DFT results

We ran r²SCAN on B2 GdCu and found that its shear modulus is 35.0 GPa, its Young's modulus is 90.2 GPa, its Poisson ratio is 0.29, its density is 8.63 g/cm³, its hydrostatic bulk modulus is 71.4 GPa and its universal anisotropy index is 0.00.
We ran r²SCAN on Sc4B3C4 (Cmmm) and found that its shear modulus is 51.7 GPa, its Young's modulus is 139 GPa, its Poisson ratio is 0.35, its density is 3.48 g/cm³, its hydrostatic bulk modulus is 152 GPa and its universal anisotropy index is 13.
We ran r²SCAN on La2Ir4AlSn3 (P-4m2) and found that its shear modulus is 30.9 GPa, its Young's modulus is 86.3 GPa, its Poisson ratio is 0.40, its density is 11.2 g/cm³, its hydrostatic bulk modulus is 138 GPa and its universal anisotropy index is 0.25.
We ran r²SCAN on V2CoNi (P4/mmm) and found that its shear modulus is 80.5 GPa, its Young's modulus is 214 GPa, its Poisson ratio is 0.33, its density is 7.84 g/cm³, its hydrostatic bulk modulus is 207 GPa and its universal anisotropy index is 2.7.
When Sc4PdCu2Ag (R-3m) is calculated with r²SCAN, the shear modulus is 37.0 GPa, the Young's modulus is 98.8 GPa, the Poisson ratio is 0.34, the density is 6.02 g/cm³, the hydrostatic bulk modulus is 100 GPa and the universal anisotropy index is 0.16.
We ran r²SCAN on Zr4C2SbP (P-6m2) and found that its shear modulus is 74.5 GPa, its Young's modulus is 193 GPa, its Poisson ratio is 0.30, its density is 6.65 g/cm³, its hydrostatic bulk modulus is 157 GPa and its universal anisotropy index is 0.95.
We ran r²SCAN on Sr4NiZn3 (Pmm2) and found that its shear modulus is 12.1 GPa, its Young's modulus is 31.4 GPa, its Poisson ratio is 0.30, its density is 4.20 g/cm³, its hydrostatic bulk modulus is 25.7 GPa and its universal anisotropy index is 2.0.
When Sc6Ag2CO (Fm-3m) is calculated with r²SCAN, the shear modulus is 55.5 GPa, the Young's modulus is 141 GPa, the Poisson ratio is 0.27, the density is 4.82 g/cm³, the hydrostatic bulk modulus is 104 GPa and the universal anisotropy index is 0.03.
We ran r²SCAN on ZrTi2Ir3 (P4/mmm) and found that its shear modulus is 86.2 GPa, its Young's modulus is 229 GPa, its Poisson ratio is 0.33, its density is 13.4 g/cm³, its hydrostatic bulk modulus is 225 GPa and its universal anisotropy index is 0.02.
We ran r2SCAN+U on Ba2Ni(OH)6 (P21/c) and found that its shear modulus is 18.8 GPa, its Young's modulus is 49.2 GPa, its Poisson ratio is 0.31, its density is 4.57 g/cm³, its hydrostatic bulk modulus is 42.9 GPa and its universal anisotropy index is 2.4.
When Ti2Ni2GeSb (I-42d) is calculated with r²SCAN, the shear modulus is 79.9 GPa, the Young's modulus is 203 GPa, the Poisson ratio is 0.27, the density is 7.05 g/cm³, the hydrostatic bulk modulus is 148 GPa and the universal anisotropy index is 0.02.
When Sr3Zn (P4/mmm) is calculated with r²SCAN, the shear modulus is 11.6 GPa, the Young's modulus is 28.4 GPa, the Poisson ratio is 0.23, the density is 3.25 g/cm³, the hydrostatic bulk modulus is 17.3 GPa and the universal anisotropy index is 0.31.
We ran r²SCAN on HfAuZn2 (Cmcm) and found that its shear modulus is 53.7 GPa, its Young's modulus is 142 GPa, its Poisson ratio is 0.33, its density is 12.6 g/cm³, its hydrostatic bulk modulus is 135 GPa and its universal anisotropy index is 0.84.
When KTbS2 (R-3m) is calculated with r2SCAN+rVV10, the shear modulus is 32.3 GPa, the Young's modulus is 79.7 GPa, the Poisson ratio is 0.23, the density is 4.24 g/cm³, the hydrostatic bulk modulus is 49.3 GPa and the universal anisotropy index is 0.54.
When Mn3GeC (Pm-3m) is calculated with r²SCAN, the shear modulus is 61.6 GPa, the Young's modulus is 153 GPa, the Poisson ratio is 0.24, the density is 6.48 g/cm³, the hydrostatic bulk modulus is 99.2 GPa and the universal anisotropy index is 0.33.
When Zr5Ga (Cmmm) is calculated with r²SCAN, the shear modulus is 33.5 GPa, the Young's modulus is 90.2 GPa, the Poisson ratio is 0.35, the density is 6.76 g/cm³, the hydrostatic bulk modulus is 98.6 GPa and the universal anisotropy index is 1.2.